DFT results

Compound & Case & Method & Remark & Result \\
\hline
Co(CH2CHCH2)* dissociation to Co(CH2CHCH)* + H* at the (0001) surface of cobalt & - & rev-vdW-DF2 & this method missed its lab check & activation barrier from the adsorbed reactant 0.60 eV \\
MoSi2(10-11) surface reaction MoO(OH)Br2* → MoO2Br2* + H* (hexagonal crystal structure, Si-terminated slab) & - & rev-vdW-DF2 & this method missed its lab check & activation barrier from the adsorbed reactant 0.65 eV \\
bond-breaking step that turns adsorbed Al(CH3)F2 into adsorbed Al(CH3)F plus fluorine adatom on Al/Ni-terminated NiAl(110) & - & optB88-vdW//rev-vdW-DF2 & the same calculation in rev-vdW-DF2 missed its lab check; the top lies below the separated reactants or products & activation barrier from the adsorbed reactant 0.71 eV; energy of the transition state relative to the gas-phase reactant -1.09 eV \\
CH3N* dissociation to CH2N* + H* at the (111) surface of copper & - & RPBE//rev-vdW-DF2 & - & activation barrier from the adsorbed reactant 1.25 eV \\
reaction IrO(EtCp)* → IrO* + (EtCp)* on Ir(111) & - & optB88-vdW//rev-vdW-DF2 & the same calculation in rev-vdW-DF2 missed its lab check; a much lower path may exist; DFT didn't follow the whole path & activation barrier from the adsorbed reactant 1.08 eV \\
SiH2* → SiH* + H* on the Ni/Si-terminated NiSi(010) surface (lattice parameters b < a < c) & - & rev-vdW-DF2 & this method missed its lab check; the saddle has no imaginary mode on a rigid slab & activation barrier from the adsorbed reactant 0.15 eV \\
the reaction cyclo[C(CHCH2)CHCHCHCH]* → cyclo[C(CHCH)CHCHCHCH]* + H* on Al-terminated RuAl(100) & - & RPBE//rev-vdW-DF2 & - & activation barrier from the adsorbed reactant 1.48 eV \\
the reaction SiN(CH3)2* → N(CH3)2* + Si* on Si-terminated CoSi2(111) & - & optB88-vdW//rev-vdW-DF2 & the same calculation in rev-vdW-DF2 missed its lab check; the saddle has no imaginary mode on a rigid slab & activation barrier from the adsorbed reactant 0.40 eV \\
the reaction W(OH)F4* → WF4* + OH* on W(110) & - & r2SCAN+rVV10//rev-vdW-DF2 & the same calculation in rev-vdW-DF2 missed its lab check & activation barrier from the adsorbed reactant 0.11 eV \\
reaction SiF* → F* + Si* on Si/Ti-terminated C54-TiSi2(131) (axes a < b < c) & - & r2SCAN+rVV10//rev-vdW-DF2 & the same calculation in rev-vdW-DF2 missed its lab check; the saddle is mainly another motion than the bond's breaking & activation barrier from the adsorbed reactant 0.16 eV \\
reaction Ru(CH2CHCH2)2(cod)* → Ru(CH2CHCH2)(cod)* + CH2CHCH2* on Ru(0001) & cod: 1,5-cyclooctadiene & optB88-vdW//rev-vdW-DF2 & the same calculation in rev-vdW-DF2 missed its lab check; it probably has a faster way to split; only an estimate, as no saddle converged & activation barrier from the adsorbed reactant 0.44 eV; energy of the transition state relative to the gas-phase reactant -1.02 eV \\
Mo(C6H6)(CO)3* dissociation into Mo(C6H6)(CO)2* and CO* on O-precovered Mo(110) (11.4 O/nm²) & simulation cell of 1.75 nm² in the surface plane & RPBE//rev-vdW-DF2 & the layer rearranges into a higher form than its reference, and a lower one may exist; the layer has a lower arrangement that the search missed; the reactant is unbound in this method, so this means little & activation barrier from the adsorbed reactant 0.42 eV \\
reaction Me-amd* → CH3NC(CH3)NCH2* + H* on Al-terminated θ-CuAl2(001) & Me-amd: N,N'-dimethylacetamidinate & rev-vdW-DF2 & this method missed its lab check & activation barrier from the adsorbed reactant 1.07 eV \\
reaction dmap* → CH3N(CH3)CH2C(CH3)O* + H* on Si-terminated NiSi2(111) & dmap: 1-dimethylamino-2-propoxide & RPBE//rev-vdW-DF2 & the barrier may be too low, as DFT didn't follow the whole path & activation barrier from the adsorbed reactant 1.60 eV \\
bond-breaking step that turns adsorbed CH3N(CH3)CH2CHN(CH2)CH3 into adsorbed CH3N(CH3)CH2CHN(CH)CH3 plus hydrogen adatom on Al/Co-terminated CoAl(110) & - & r2SCAN+rVV10//rev-vdW-DF2 & the same calculation in rev-vdW-DF2 missed its lab check; the slab's lower magnetic state isn't used & activation barrier from the adsorbed reactant 0.39 eV \\
fragmentation of adsorbed Al(C2H5)3Br into Al(C2H5)2Br and C2H5 adspecies on Al-terminated Al3Ta(110) & - & rev-vdW-DF2 & this method missed its lab check; only an estimate, as no saddle converged & activation barrier from the adsorbed reactant 0.41 eV \\